{"formula": "CsNiPO4·6H2O", "sg": "F-43m, no. 216", "xc": "r2SCAN+U", "remark": "elastically unstable", "theoretical density [g/cm³]": 2.63}
{"formula": "La5Ni2In intermetallic", "sg": "I4/mcm, no. 140", "xc": "DFT-r2SCAN", "remark": "elastically unstable", "theoretical density [g/cm³]": 6.76}
{"formula": "CsNbO9S2", "sg": "Pnma, no. 62", "xc": "DFT-r2SCAN", "theoretical density [g/cm³]": 3.47}
{"formula": "Sc2HfCo intermetallic", "sg": "Cmcm, no. 63", "xc": "DFT-r2SCAN", "theoretical density [g/cm³]": 6.85}
{"formula": "Ti5VIr4 intermetallic", "sg": "Pmma, no. 51", "xc": "DFT-r2SCAN", "theoretical density [g/cm³]": 11.7}
{"formula": "double perovskite CrSr2SbO6", "sg": "I4/m, no. 87", "xc": "r2SCAN+U", "theoretical density [g/cm³]": 6.03}
{"formula": "C12H8Br2FeN4", "sg": "Pnnm, no. 58", "xc": "r2SCAN+rVV10", "theoretical density [g/cm³]": 2.06}
{"formula": "CrP4O12", "sg": "C2/c, no. 15", "xc": "r2SCAN+U", "theoretical density [g/cm³]": 2.82}
{"formula": "barium silver fluoride (Ba4AgF10)", "sg": "R-3m, no. 166", "xc": "DFT-r2SCAN", "theoretical density [g/cm³]": 5.08}
{"formula": "YSr2SbO6", "sg": "R-3, no. 148", "xc": "DFT-r2SCAN", "theoretical density [g/cm³]": 5.67}
{"formula": "V12NiAl3 intermetallic", "sg": "Pmmm, no. 47", "xc": "DFT-r2SCAN", "theoretical density [g/cm³]": 5.84}
{"formula": "U2SbN2", "sg": "I4/mmm, no. 139", "observed": "density 11.116 g/cm³ ((Na0.25Bi0.75)2O2Cl type, X-ray density)", "xc": "DFT-r2SCAN", "theoretical density [g/cm³]": 11}
{"formula": "barium iridium antimonide (BaIr2Sb2)", "sg": "P21/m, no. 11", "xc": "DFT-r2SCAN", "theoretical density [g/cm³]": 10.9}
{"formula": "LuCuSb2", "sg": "P4/nmm", "xc": "DFT-r2SCAN", "theoretical density [g/cm³]": 9.10}
{"formula": "cobalt tantalum niobium oxide (CoTaNbO6)", "sg": "P42nm, no. 102", "xc": "r2SCAN+U", "theoretical density [g/cm³]": 6.89}
{"formula": "Fe3Ga2 intermetallic", "sg": "R-3m, no. 166", "xc": "DFT-r2SCAN", "theoretical density [g/cm³]": 8.05}
{"formula": "plutonium nickel silicide (PuNi2Si2)", "sg": "I4/mmm, no. 139", "xc": "DFT-r2SCAN", "theoretical density [g/cm³]": 9.25}
{"formula": "FeBa2TeO6", "sg": "C2/m, no. 12", "xc": "r2SCAN+U", "theoretical density [g/cm³]": 6.42}
{"formula": "YAlO3", "sg": "R-3c", "observed": "YAlO3 (perovskite, Pnma): density 5.37 g/cm³ (single crystal)", "xc": "DFT-r2SCAN", "theoretical density [g/cm³]": 5.39}
{"formula": "In2VO5", "sg": "Cmcm", "observed": "In2VO5 (Pnma): density 6.52 g/cm³ (single crystal, measured density)", "xc": "r2SCAN+U", "theoretical density [g/cm³]": 5.69}
{"formula": "NiCu2GeO4", "sg": "Fmm2, no. 42", "xc": "r2SCAN+U", "theoretical density [g/cm³]": 5.78}
{"formula": "niobium telluride (NbTe2)", "sg": "Fmm2, no. 42", "observed": "NbTe2 (C2/m): density 7.6 g/cm³", "xc": "r2SCAN+rVV10", "remark": "elastically unstable", "theoretical density [g/cm³]": 6.86}
{"formula": "YGa6Al5 intermetallic", "sg": "Cmmm, no. 65", "xc": "DFT-r2SCAN", "theoretical density [g/cm³]": 5.03}
{"formula": "Mg3B2O6", "sg": "R-3c, no. 167", "observed": "Mg3B2O6 (kotoite, Pnnm): density 3.04 g/cm³ (given as specific gravity)", "xc": "DFT-r2SCAN", "theoretical density [g/cm³]": 3.12}